First-principles data

Compound, Space group, Case, Theory, Remark, Result
Ga2AlB2As5(11-20) surface, R3m, 3.7 Å thick, HSEsol, -, EA 3.83 eV
Sc4CSeS2, I4/mmm, -, DFT-PBEsol, -, C33 241.5 GPa; C44 56.96 GPa; ω_max(Γ) of the simulation cell 535.3 cm⁻¹; ν (Hill average) 0.220; polycrystalline longitudinal elastic wave velocity v_l 7.092 km/s; polycrystalline shear wave velocity 4.247 km/s
CsFeMo2O8, P-3, -, DD-r2SCANH, not the ground state, theoretical maximum gap around the Fermi energy 5.060 eV; theoretical occupied-unoccupied gap 5.060 eV; largest local magnetic moment (spin contribution) 4.280 Bohr magnetons
TeO3, -, "Cl substituting for O (Cl_{O}) in a sheet, 1/24 substitution", r2SCAN+D3(BJ), -, substitutional energy 1.99 eV
YScSe2, Cm, -, AM05, -, density of electronic states g(E) within roughly 0.4 eV on either side of the Fermi level 0.451 states/eV per atom
HfVPd3Te10, P1, "neutral Te-site vacancy (v_{Te}) (site 5 of 10), 30-site supercell", DFT-r2SCAN, -, density of electronic states g(E) within roughly 0.4 eV on either side of the Fermi level 0.467 states/eV per atom; spin polarisation of the electronic states near the Fermi level 13.23 %; net magnetic moment of the simulation cell (spin only) 2.065 Bohr magnetons; largest local magnetic moment (spin contribution) 1.535 Bohr magnetons
LaRh4In6(001) surface, I-42m, 14.9 Å thick, DFT-PBEsol, -, γ_surf 1.25 J/m²
Fe2Rh2Pt5, Fmmm, "(001) surface, 11.5 Å film", DFT-PBEsol, -, electron work function 5.35 eV